Relaxed structures from a DFT study of these cases:
- bis(1-dimethylamino-2-propoxo)copper adsorbed on a full inhibitor layer of aniline (bound by aniline → C6H6N* + ½ H2; 4.5 per nm²) on bare TiN(100)
- the reaction Cu(dmap)2 → Cu(dmap)* + dmap* (Cu(dmap)2 = bis(1-dimethylamino-2-propoxo)copper) at a full inhibitor layer of aniline (bound by aniline → C6H6N* + ½ H2; 4.5 per nm²) on bare TiN(100)
- the reaction [C6H6N]* + Cu(dmap)2 → dmap* + [C6H6N]Cu(dmap) (Cu(dmap)2 = bis(1-dimethylamino-2-propoxo)copper) at a full inhibitor layer of aniline (bound by aniline → C6H6N* + ½ H2; 4.5 per nm²) on bare TiN(100)
- bis(1-dimethylamino-2-propoxo)copper adsorbed on a full inhibitor layer of aniline (bound by aniline → C6H6N* + ½ H2; 4.5 per nm²), less one molecule per cell, on bare TiN(100)
- the reaction [C6H6N]* + Cu(dmap)2 → dmap* + [C6H6N]Cu(dmap) (Cu(dmap)2 = bis(1-dimethylamino-2-propoxo)copper) at a full inhibitor layer of aniline (bound by aniline → C6H6N* + ½ H2; 4.5 per nm²), less one molecule per cell, on bare TiN(100)
- the reaction Cu(dmap)2 → Cu(dmap)* + dmap* (Cu(dmap)2 = bis(1-dimethylamino-2-propoxo)copper) at a full inhibitor layer of aniline (bound by aniline → C6H6N* + ½ H2; 4.5 per nm²), less one molecule per cell, on bare TiN(100)

They can include metastable forms and reference structures, such as a clean host or a free molecule. Learned potentials proposed many of the starting structures, and made any amorphous part.

A slab (C52CuH66N89O2Ti80, net moment 1 μB), relaxed in r2SCAN+rVV10 with the first 80 atoms held:
290
Lattice="13.3585 0 0 0 13.3585 0 0 0 30" pbc="T T F"
N 0 0 6
N 6.679 0 6
Ti 4.676 0.668 6
Ti 11.355 0.668 6
N 2.672 1.336 6
N 9.351 1.336 6
Ti 0.668 2.004 6
Ti 7.347 2.004 6
N 5.343 2.672 6
N 12.023 2.672 6
Ti 3.34 3.34 6
Ti 10.019 3.34 6
N 1.336 4.008 6
N 8.015 4.008 6
Ti 6.011 4.676 6
Ti 12.691 4.676 6
N 4.008 5.343 6
N 10.687 5.343 6
Ti 2.004 6.011 6
Ti 8.683 6.011 6
N 0 6.679 6
N 6.679 6.679 6
Ti 4.676 7.347 6
Ti 11.355 7.347 6
N 2.672 8.015 6
N 9.351 8.015 6
Ti 0.668 8.683 6
Ti 7.347 8.683 6
N 5.343 9.351 6
N 12.023 9.351 6
Ti 3.34 10.019 6
Ti 10.019 10.019 6
N 1.336 10.687 6
N 8.015 10.687 6
Ti 6.011 11.355 6
Ti 12.691 11.355 6
N 4.008 12.023 6
N 10.687 12.023 6
Ti 2.004 12.691 6
Ti 8.683 12.691 6
Ti 0 0 8.112
Ti 6.679 0 8.112
N 4.676 0.668 8.112
N 11.355 0.668 8.112
Ti 2.672 1.336 8.112
Ti 9.351 1.336 8.112
N 0.668 2.004 8.112
N 7.347 2.004 8.112
Ti 5.343 2.672 8.112
Ti 12.023 2.672 8.112
N 3.34 3.34 8.112
N 10.019 3.34 8.112
Ti 1.336 4.008 8.112
Ti 8.015 4.008 8.112
N 6.011 4.676 8.112
N 12.691 4.676 8.112
Ti 4.008 5.343 8.112
Ti 10.687 5.343 8.112
N 2.004 6.011 8.112
N 8.683 6.011 8.112
Ti 0 6.679 8.112
Ti 6.679 6.679 8.112
N 4.676 7.347 8.112
N 11.355 7.347 8.112
Ti 2.672 8.015 8.112
Ti 9.351 8.015 8.112
N 0.668 8.683 8.112
N 7.347 8.683 8.112
Ti 5.343 9.351 8.112
Ti 12.023 9.351 8.112
N 3.34 10.019 8.112
N 10.019 10.019 8.112
Ti 1.336 10.687 8.112
Ti 8.015 10.687 8.112
N 6.011 11.355 8.112
N 12.691 11.355 8.112
Ti 4.008 12.023 8.112
Ti 10.687 12.023 8.112
N 2.004 12.691 8.112
N 8.683 12.691 8.112
N 13.355 0.004 10.246
Ti 4.688 0.651 10.23
Ti 11.362 0.668 10.241
N 9.354 1.331 10.239
Ti 0.675 2.019 10.219
Ti 7.355 2.002 10.228
N 5.342 2.676 10.243
Ti 3.322 3.344 10.227
Ti 9.998 3.355 10.232
N 1.341 4.012 10.249
Ti 6.056 4.692 10.228
Ti 12.72 4.68 10.235
N 4.011 5.344 10.247
N 10.687 5.342 10.248
Ti 1.968 6.015 10.223
Ti 8.648 5.999 10.228
Ti 4.704 7.334 10.223
Ti 11.383 7.326 10.22
N 2.681 8.012 10.243
N 9.357 8.007 10.24
Ti 0.671 8.677 10.218
Ti 7.346 8.678 10.231
N 5.336 9.358 10.242
N 12.013 9.354 10.237
Ti 3.309 10.035 10.237
Ti 9.982 10.035 10.221
Ti 12.729 11.349 10.226
Ti 6.051 11.362 10.231
N 10.687 12.024 10.245
Ti 1.983 12.688 10.236
Ti 8.642 12.681 10.218
N 6.673 0.006 10.255
N 2.676 1.332 10.25
N 12.019 2.678 10.253
N 8.02 4 10.259
N 0 6.68 10.252
N 6.681 6.685 10.262
N 1.337 10.683 10.253
N 8.014 10.68 10.252
N 4.01 12.021 10.255
Ti 9.35 1.339 12.235
Ti 5.346 2.661 12.223
Ti 4.017 5.349 12.238
Ti 2.663 8.012 12.239
Ti 9.349 8.021 12.216
Ti 5.352 9.342 12.225
Ti 12.031 9.358 12.221
Ti 10.68 12.025 12.228
N 4.646 0.672 12.328
Ti 2.643 1.36 12.283
N 0.657 2.001 12.264
N 7.35 1.998 12.312
Ti 12.051 2.653 12.271
N 3.367 3.34 12.337
N 10.037 3.332 12.344
N 6.013 4.679 12.341
N 12.683 4.678 12.343
Ti 10.693 5.329 12.254
N 2.017 6.03 12.34
N 8.701 6.014 12.337
N 4.659 7.351 12.34
N 11.339 7.362 12.319
N 0.668 8.668 12.287
N 7.354 8.677 12.33
N 10.027 10.017 12.348
N 6.009 11.347 12.333
Ti 3.991 12.033 12.264
N 2.008 12.684 12.329
N 8.691 12.701 12.32
Ti 13.347 13.341 12.294
N 11.343 0.662 12.367
Ti 1.392 4.059 12.424
N 3.349 10.02 12.363
N 12.671 11.357 12.355
Ti 8.035 3.992 12.525
Ti 6.663 6.673 12.52
Ti 13.318 6.698 12.51
Ti 1.344 10.668 12.491
Ti 6.66 13.341 12.484
Ti 8.043 10.671 12.552
H 10.603 6.336 14.326
H 9.623 1.766 14.411
N 6.505 0.122 14.457
N 8.004 3.906 14.503
N 1.461 4.079 14.502
H 4.842 4.85 14.472
N 6.662 6.829 14.521
N 13.263 6.76 14.494
H 3.164 8.788 14.456
N 1.099 10.503 14.459
N 8.03 10.781 14.503
H 0.795 4.814 14.736
H 9.99 8.941 14.712
H 5.089 11.229 14.738
H 7.441 11.594 14.714
H 7.078 0.901 14.775
H 7.298 7.559 14.837
H 0.309 11.063 14.757
C 1.857 1.739 14.884
H 2.932 1.91 14.899
C 0.988 2.865 14.867
H 7.495 4.715 14.851
H 0.779 7.092 14.899
C 1.346 0.452 14.997
H 2.017 12.962 15.032
C 13.322 0.244 15.078
C 12.965 2.644 15.14
C 12.48 1.358 15.229
C 9.054 1.876 15.334
H 12.307 3.5 15.282
C 11.065 6.022 15.259
H 12.909 12.618 15.261
H 11.432 1.205 15.435
C 2.55 8.769 15.356
C 4.785 12.038 15.4
C 5.488 13.259 15.359
C 8.273 3.033 15.519
C 5.045 5.261 15.457
C 12.429 6.297 15.482
C 1.474 9.673 15.476
C 6.005 6.286 15.599
C 9.643 9.356 15.657
C 8.625 10.33 15.654
H 9.768 0.019 16.145
H 9.191 5.424 16.077
C 5.151 0.882 16.312
C 9.213 0.931 16.342
H 5.68 1.83 16.294
C 10.243 5.565 16.28
H 3.813 7.342 16.321
H 3.661 3.932 16.388
C 2.969 8.005 16.438
C 3.841 11.802 16.396
H 3.364 10.834 16.451
C 4.404 4.706 16.555
C 0.821 9.733 16.727
C 7.767 3.248 16.823
C 12.919 6.07 16.786
H 11.043 8.219 16.809
C 10.25 8.956 16.841
H 13.339 10.413 16.844
C 6.29 6.714 16.916
C 8.229 10.859 16.904
H 7.439 11.603 16.925
H 7.192 4.147 17.018
H 0.605 6.279 16.991
H 7.025 7.502 17.062
C 4.183 0.649 17.274
C 3.518 12.782 17.325
C 8.66 1.139 17.598
H 1.392 1.754 17.552
C 10.746 5.333 17.552
C 2.339 8.113 17.672
C 7.964 2.325 17.833
C 4.703 5.134 17.844
C 12.092 5.6 17.792
C 1.257 8.984 17.803
H 0.478 3.249 17.86
H 3.957 1.425 18.003
C 5.651 6.146 18.007
H 0.472 13.149 18.048
C 9.854 9.496 18.06
C 8.835 10.447 18.078
H 2.77 12.584 18.088
C 1.261 2.583 18.246
H 2.202 3.127 18.334
H 10.096 4.971 18.34
H 8.78 0.397 18.378
H 2.688 7.525 18.513
H 11.528 12.422 18.541
H 4.22 4.678 18.701
H 12.316 1.608 18.802
H 7.541 2.52 18.813
H 12.507 5.451 18.783
H 0.749 9.081 18.757
H 5.9 6.498 19.003
H 10.333 9.18 18.978
H 8.508 10.873 19.021
H 12.68 11.151 18.98
C 0.149 13.133 19.111
C 12.344 12.159 19.223
C 13.06 1.185 19.493
N 0.893 2.064 19.57
H 4.881 12.489 19.682
H 5.44 1.263 19.844
O 1.203 12.76 19.945
H 3.553 11.393 20.091
Cu 2.377 0.83 20.238
H 13.235 3.821 20.182
H 11.96 12.149 20.247
O 3.65 2.21 20.267
H 5.885 3.638 20.373
H 12.624 1.137 20.495
C 0.704 3.176 20.505
C 4.334 12.03 20.504
H 1.629 3.749 20.555
C 4.898 1.753 20.682
H 5.026 11.427 21.109
C 5.76 2.907 21.175
N 3.707 13.069 21.333
H 6.751 2.566 21.491
H 0.477 2.781 21.496
C 4.696 0.716 21.788
H 5.272 3.406 22.016
H 2.226 11.784 22.042
H 5.63 0.224 22.096
C 2.997 12.437 22.45
H 4.266 1.23 22.652
H 3.689 11.858 23.078
H 2.521 13.206 23.059

A slab (C42H42N87Ti80), relaxed in r2SCAN+rVV10 with the first 80 atoms held:
251
Lattice="13.3585 0 0 0 13.3585 0 0 0 27.5" pbc="T T F"
N 0 0 6
N 6.679 0 6
Ti 4.676 0.668 6
Ti 11.355 0.668 6
N 2.672 1.336 6
N 9.351 1.336 6
Ti 0.668 2.004 6
Ti 7.347 2.004 6
N 5.343 2.672 6
N 12.023 2.672 6
Ti 3.34 3.34 6
Ti 10.019 3.34 6
N 1.336 4.008 6
N 8.015 4.008 6
Ti 6.011 4.676 6
Ti 12.691 4.676 6
N 4.008 5.343 6
N 10.687 5.343 6
Ti 2.004 6.011 6
Ti 8.683 6.011 6
N 0 6.679 6
N 6.679 6.679 6
Ti 4.676 7.347 6
Ti 11.355 7.347 6
N 2.672 8.015 6
N 9.351 8.015 6
Ti 0.668 8.683 6
Ti 7.347 8.683 6
N 5.343 9.351 6
N 12.023 9.351 6
Ti 3.34 10.019 6
Ti 10.019 10.019 6
N 1.336 10.687 6
N 8.015 10.687 6
Ti 6.011 11.355 6
Ti 12.691 11.355 6
N 4.008 12.023 6
N 10.687 12.023 6
Ti 2.004 12.691 6
Ti 8.683 12.691 6
Ti 0 0 8.112
Ti 6.679 0 8.112
N 4.676 0.668 8.112
N 11.355 0.668 8.112
Ti 2.672 1.336 8.112
Ti 9.351 1.336 8.112
N 0.668 2.004 8.112
N 7.347 2.004 8.112
Ti 5.343 2.672 8.112
Ti 12.023 2.672 8.112
N 3.34 3.34 8.112
N 10.019 3.34 8.112
Ti 1.336 4.008 8.112
Ti 8.015 4.008 8.112
N 6.011 4.676 8.112
N 12.691 4.676 8.112
Ti 4.008 5.343 8.112
Ti 10.687 5.343 8.112
N 2.004 6.011 8.112
N 8.683 6.011 8.112
Ti 0 6.679 8.112
Ti 6.679 6.679 8.112
N 4.676 7.347 8.112
N 11.355 7.347 8.112
Ti 2.672 8.015 8.112
Ti 9.351 8.015 8.112
N 0.668 8.683 8.112
N 7.347 8.683 8.112
Ti 5.343 9.351 8.112
Ti 12.023 9.351 8.112
N 3.34 10.019 8.112
N 10.019 10.019 8.112
Ti 1.336 10.687 8.112
Ti 8.015 10.687 8.112
N 6.011 11.355 8.112
N 12.691 11.355 8.112
Ti 4.008 12.023 8.112
Ti 10.687 12.023 8.112
N 2.004 12.691 8.112
N 8.683 12.691 8.112
N 0.007 0.006 10.241
N 6.679 0.004 10.235
Ti 4.66 0.633 10.217
Ti 11.352 0.666 10.232
N 2.674 1.333 10.24
N 9.352 1.331 10.239
Ti 0.682 2.033 10.23
Ti 7.364 2.032 10.213
N 5.34 2.672 10.24
N 12.019 2.677 10.244
Ti 3.321 3.361 10.217
Ti 10 3.359 10.224
Ti 6.051 4.693 10.224
Ti 12.723 4.679 10.225
N 4.007 5.347 10.241
N 10.688 5.346 10.249
Ti 1.959 6 10.235
Ti 8.644 5.997 10.221
Ti 4.689 7.335 10.23
Ti 11.383 7.329 10.23
N 9.358 8.005 10.242
Ti 0.678 8.683 10.23
Ti 7.352 8.678 10.226
N 5.331 9.347 10.241
N 12.016 9.347 10.238
Ti 9.991 10.033 10.225
Ti 3.312 10.058 10.236
Ti 6.018 11.338 10.225
Ti 12.726 11.337 10.222
N 10.695 12.02 10.241
Ti 2.015 12.665 10.222
Ti 8.671 12.664 10.218
N 1.338 4.008 10.257
N 8.019 4.007 10.254
N 6.676 6.685 10.258
N 13.357 6.684 10.263
N 2.677 8.016 10.257
N 1.335 10.684 10.256
N 8.01 10.679 10.255
N 4.013 12.018 10.258
Ti 13.354 0 12.227
Ti 2.691 1.347 12.234
Ti 9.356 1.335 12.23
Ti 5.357 2.657 12.211
Ti 12.024 2.657 12.238
Ti 4.007 5.342 12.23
Ti 10.683 5.349 12.247
Ti 9.341 8.02 12.228
Ti 5.354 9.336 12.224
Ti 12.027 9.342 12.227
Ti 10.682 12.032 12.238
Ti 6.679 13.35 12.213
N 4.684 0.681 12.349
N 0.677 1.997 12.349
N 7.339 1.981 12.336
N 3.37 3.331 12.334
N 10.028 3.327 12.333
N 6.013 4.666 12.331
N 12.667 4.663 12.337
N 2.008 6.001 12.327
N 8.703 6.015 12.33
N 4.651 7.343 12.332
Ti 2.652 8.042 12.276
N 0.666 8.695 12.302
N 7.35 8.679 12.323
N 6.019 11.347 12.298
N 12.682 11.359 12.325
N 2.011 12.717 12.319
N 8.682 12.704 12.343
N 11.358 0.665 12.393
N 11.334 7.348 12.357
N 3.335 10.008 12.362
N 10.022 10.021 12.353
Ti 1.331 3.987 12.531
Ti 8.041 3.996 12.524
Ti 6.662 6.676 12.523
Ti 13.352 6.683 12.506
Ti 8.023 10.682 12.511
Ti 4.003 12.037 12.489
Ti 1.29 10.7 12.573
H 2.642 7.031 14.257
H 10.688 4.401 14.404
H 4.951 4.76 14.378
H 13.125 1.954 14.505
N 8.027 3.976 14.494
N 1.363 4.098 14.499
N 6.601 6.869 14.491
N 13.321 6.946 14.48
H 9.54 8.655 14.466
N 7.863 10.742 14.504
N 1.187 10.893 14.508
N 4.203 11.933 14.479
H 11.877 10.45 14.609
H 2.692 0.789 14.684
H 4.718 11.094 14.735
H 1.895 4.913 14.796
H 7.252 7.57 14.842
H 2.154 11.039 14.811
H 7.281 11.515 14.817
H 7.087 3.82 14.852
H 12.399 6.87 14.902
C 2.221 7.648 15.05
C 4.995 5.254 15.345
C 10.214 4.62 15.358
C 0.843 7.527 15.35
C 9.136 8.898 15.446
C 13.244 2.43 15.473
C 8.841 4.353 15.53
C 5.878 6.339 15.523
C 12.3 10.952 15.476
C 0.325 11.208 15.535
C 3.242 0.519 15.585
C 0.722 3.557 15.583
H 4.142 8.374 15.645
C 8.292 10.017 15.583
C 4.029 12.712 15.595
C 3.09 8.321 15.902
H 3.641 3.863 16.233
H 12.078 5.122 16.27
C 4.284 4.717 16.409
C 11.018 4.974 16.431
H 10.186 7.297 16.39
H 12.019 0.989 16.469
C 9.557 8.164 16.542
H 10.41 11.033 16.47
C 11.465 11.262 16.54
C 12.643 1.868 16.588
C 0.414 8.038 16.594
C 3.033 1.247 16.745
H 2.375 2.104 16.719
C 0.818 11.777 16.727
C 8.327 4.465 16.84
C 5.998 6.859 16.831
H 1.882 11.961 16.817
C 4.587 12.321 16.83
C 0.9 4.109 16.872
H 12.724 7.945 16.863
C 7.926 10.374 16.9
H 5.154 11.395 16.868
H 7.274 4.257 17.006
H 1.516 4.996 16.981
H 6.679 7.686 17.001
H 7.318 11.262 17.045
C 2.633 8.863 17.093
C 1.292 8.686 17.44
C 10.49 5.086 17.711
C 4.409 5.249 17.686
C 11.973 11.828 17.704
C 9.173 8.525 17.828
H 3.309 9.389 17.756
C 13.34 12.078 17.785
C 3.609 0.859 17.949
C 12.854 2.404 17.853
C 9.135 4.827 17.901
C 5.274 6.326 17.881
C 0.305 3.53 17.981
C 8.363 9.646 17.994
C 4.385 13.062 17.981
H 0.92 9.09 18.375
H 3.849 4.829 18.512
H 11.131 5.351 18.543
H 11.312 12.06 18.531
H 12.388 1.956 18.722
H 9.503 7.944 18.679
H 0.407 12.519 18.68
H 3.433 1.435 18.848
H 8.699 4.904 18.892
H 5.388 6.755 18.871
H 4.824 12.726 18.914
H 0.468 3.973 18.958
H 8.068 9.96 18.989

A slab (C52CuH66N89O2Ti80, net moment 0.7 μB), relaxed in r2SCAN+rVV10 with the first 80 atoms held:
290
Lattice="13.3585 0 0 0 13.3585 0 0 0 30" pbc="T T F"
N 0 0 6
N 6.679 0 6
Ti 4.676 0.668 6
Ti 11.355 0.668 6
N 2.672 1.336 6
N 9.351 1.336 6
Ti 0.668 2.004 6
Ti 7.347 2.004 6
N 5.343 2.672 6
N 12.023 2.672 6
Ti 3.34 3.34 6
Ti 10.019 3.34 6
N 1.336 4.008 6
N 8.015 4.008 6
Ti 6.011 4.676 6
Ti 12.691 4.676 6
N 4.008 5.343 6
N 10.687 5.343 6
Ti 2.004 6.011 6
Ti 8.683 6.011 6
N 0 6.679 6
N 6.679 6.679 6
Ti 4.676 7.347 6
Ti 11.355 7.347 6
N 2.672 8.015 6
N 9.351 8.015 6
Ti 0.668 8.683 6
Ti 7.347 8.683 6
N 5.343 9.351 6
N 12.023 9.351 6
Ti 3.34 10.019 6
Ti 10.019 10.019 6
N 1.336 10.687 6
N 8.015 10.687 6
Ti 6.011 11.355 6
Ti 12.691 11.355 6
N 4.008 12.023 6
N 10.687 12.023 6
Ti 2.004 12.691 6
Ti 8.683 12.691 6
Ti 0 0 8.112
Ti 6.679 0 8.112
N 4.676 0.668 8.112
N 11.355 0.668 8.112
Ti 2.672 1.336 8.112
Ti 9.351 1.336 8.112
N 0.668 2.004 8.112
N 7.347 2.004 8.112
Ti 5.343 2.672 8.112
Ti 12.023 2.672 8.112
N 3.34 3.34 8.112
N 10.019 3.34 8.112
Ti 1.336 4.008 8.112
Ti 8.015 4.008 8.112
N 6.011 4.676 8.112
N 12.691 4.676 8.112
Ti 4.008 5.343 8.112
Ti 10.687 5.343 8.112
N 2.004 6.011 8.112
N 8.683 6.011 8.112
Ti 0 6.679 8.112
Ti 6.679 6.679 8.112
N 4.676 7.347 8.112
N 11.355 7.347 8.112
Ti 2.672 8.015 8.112
Ti 9.351 8.015 8.112
N 0.668 8.683 8.112
N 7.347 8.683 8.112
Ti 5.343 9.351 8.112
Ti 12.023 9.351 8.112
N 3.34 10.019 8.112
N 10.019 10.019 8.112
Ti 1.336 10.687 8.112
Ti 8.015 10.687 8.112
N 6.011 11.355 8.112
N 12.691 11.355 8.112
Ti 4.008 12.023 8.112
Ti 10.687 12.023 8.112
N 2.004 12.691 8.112
N 8.683 12.691 8.112
N 0.007 0.011 10.229
Ti 11.341 0.667 10.232
N 2.685 1.33 10.248
N 9.352 1.331 10.229
Ti 0.683 2.041 10.235
Ti 7.359 1.994 10.246
N 5.341 2.67 10.245
N 12.014 2.681 10.241
Ti 3.319 3.346 10.232
Ti 9.983 3.35 10.241
Ti 6.053 4.681 10.23
Ti 12.724 4.689 10.223
N 4.005 5.34 10.235
N 10.684 5.344 10.248
Ti 1.953 5.98 10.22
Ti 8.64 6.007 10.212
Ti 4.699 7.33 10.21
Ti 11.384 7.332 10.214
N 2.68 8.012 10.238
N 9.357 8.007 10.237
Ti 0.669 8.672 10.205
Ti 7.346 8.682 10.216
N 5.333 9.36 10.246
N 12.014 9.35 10.231
Ti 9.988 10.034 10.217
Ti 3.316 10.068 10.245
Ti 12.737 11.339 10.203
N 10.687 12.022 10.237
Ti 2.024 12.677 10.235
Ti 8.643 12.687 10.232
N 6.681 0.003 10.282
Ti 4.702 0.629 10.252
N 1.335 4.004 10.263
N 8.015 4.003 10.261
N 6.675 6.683 10.254
N 13.355 6.681 10.266
N 1.342 10.685 10.256
N 8.011 10.682 10.253
Ti 6.031 11.374 10.252
N 4.018 12.021 10.277
Ti 0.008 0.004 12.205
Ti 2.672 1.363 12.247
Ti 5.36 2.655 12.236
Ti 12.02 2.667 12.231
Ti 3.995 5.339 12.219
Ti 10.69 5.355 12.233
Ti 2.671 8.019 12.204
Ti 9.345 8.017 12.218
N 0.667 8.674 12.235
Ti 5.345 9.332 12.226
Ti 12.016 9.337 12.215
Ti 10.7 12.005 12.227
Ti 9.365 1.35 12.259
N 7.345 1.999 12.305
N 5.995 4.681 12.347
N 12.659 4.699 12.342
N 2.018 6 12.327
N 8.699 6.034 12.315
N 4.639 7.347 12.309
N 11.338 7.348 12.35
N 7.353 8.673 12.285
N 6.03 11.351 12.324
N 12.686 11.352 12.268
N 8.707 12.675 12.313
N 4.688 0.672 12.365
N 11.376 0.662 12.36
N 0.671 2.008 12.351
N 3.351 3.337 12.356
N 10.023 3.349 12.383
N 3.319 9.991 12.383
N 10.033 10.01 12.351
N 2.001 12.705 12.379
Ti 1.305 4.006 12.544
Ti 8.038 4.043 12.519
Ti 6.637 6.702 12.483
Ti 8.035 10.64 12.506
Ti 1.281 10.694 12.517
Ti 3.979 12.028 12.453
Ti 13.347 6.699 12.567
Ti 6.741 13.345 12.618
H 9.893 0.645 14.214
H 5.502 1.812 14.324
H 0.857 8.059 14.328
H 12.243 12.42 14.338
H 8.648 1.985 14.428
H 4.441 5.316 14.398
N 6.524 7.03 14.447
O 7.02 0.03 14.484
H 13.068 1.824 14.461
N 1.14 4.107 14.539
N 7.848 4.175 14.485
N 0.319 7.206 14.464
N 0.865 10.538 14.459
N 7.853 10.543 14.483
H 5.227 11.298 14.471
H 3.032 0.995 14.641
H 6.879 4.438 14.639
H 9.616 8.494 14.592
N 4.337 11.781 14.589
H 7.275 7.63 14.781
H 7.261 11.325 14.757
C 9.162 1.129 14.877
H 10.483 3.915 14.882
H 1.497 5.007 14.857
H 1.579 9.991 14.938
H 2.893 2.708 15.141
H 5.022 3.377 15.107
C 12.163 11.699 15.144
C 5.378 2.356 15.264
C 13.16 10.722 15.326
C 8.132 0.133 15.384
C 4.666 5.757 15.365
H 8.591 12.502 15.439
C 3.099 1.694 15.49
C 13.283 2.196 15.458
C 5.737 6.658 15.494
C 9.127 8.745 15.534
C 0.632 3.404 15.608
C 8.243 9.841 15.593
H 9.767 1.549 15.677
H 6.356 2.386 15.73
C 8.508 4.236 15.686
C 3.702 11.212 15.709
H 2.054 12.61 15.667
C 9.901 4.077 15.786
C 0.324 6.94 15.822
H 11.693 6.17 15.866
H 10.415 12.64 15.923
H 5.104 9.584 15.994
N 4.436 1.597 16.081
H 2.354 7.61 16.125
C 11.142 11.859 16.072
H 2.347 1.398 16.218
Cu 4.708 12.93 16.224
H 3.195 4.554 16.314
C 2.554 11.849 16.251
H 12.432 0.476 16.396
C 4.249 10.112 16.409
C 3.979 5.281 16.468
C 12.545 6.456 16.471
C 13.079 9.975 16.516
C 12.94 1.417 16.555
H 10.103 7.165 16.586
C 1.446 7.26 16.61
C 9.455 8.024 16.672
H 0.505 9.268 16.727
C 7.704 0.473 16.827
H 6.711 4.539 16.838
C 6.007 7.118 16.803
C 0.881 3.819 16.937
C 7.786 4.411 16.886
H 6.817 7.816 16.942
C 7.754 10.196 16.87
H 7.074 11.038 16.949
H 6.698 0.079 16.993
H 7.642 1.565 16.969
C 10.524 4.044 17.022
H 11.592 3.884 17.068
H 1.355 4.775 17.108
C 11.066 11.085 17.217
H 10.321 0.984 17.397
C 12.061 10.142 17.435
C 4.435 2.051 17.502
C 2.077 11.49 17.5
H 3.774 2.912 17.627
H 5.457 2.354 17.745
C 3.755 9.773 17.658
C 13.263 1.808 17.848
C 4.305 5.695 17.751
N 8.571 13.228 17.842
C 12.486 6.41 17.853
C 5.321 6.636 17.9
C 8.969 8.397 17.919
H 10.245 11.228 17.905
H 1.222 12.016 17.907
C 0.542 3.034 18.024
C 1.388 7.188 17.993
C 8.124 9.501 18.007
C 8.422 4.418 18.114
O 4.802 13.131 18.076
C 9.689 0.711 18.239
C 9.797 4.224 18.196
H 4.219 8.956 18.195
C 2.692 10.473 18.222
H 2.958 0.687 18.26
H 11.571 6.084 18.331
H 12.057 9.528 18.328
C 4.041 0.886 18.408
H 3.774 5.299 18.608
C 0.22 6.785 18.628
H 2.261 7.463 18.572
H 13.001 1.184 18.694
H 9.355 1.643 18.722
H 9.235 7.826 18.8
H 6.941 12.292 18.8
H 10.315 0.16 18.946
H 5.604 6.985 18.889
H 0.774 3.393 19.021
H 7.833 4.56 19.014
H 7.729 9.815 18.967
C 7.826 12.876 19.043
H 10.296 4.191 19.157
H 2.329 10.21 19.208
H 7.479 0.408 19.596
H 0.162 6.755 19.71
H 8.479 12.302 19.707
C 4.24 1.266 19.868
H 5.289 1.51 20.053
H 3.622 2.126 20.141
H 3.967 0.425 20.505
